3R-molybdenum disulfide (No. 160), I_S, at the 3a Wyckoff position with 3 Mo nearest neighbours, average distance 2.40 Å by r2SCAN+rVV10 → dNN(I–Mo) at q = -1 2.82 Å, displacement of I from the lattice site in charge state -1 0.51 Å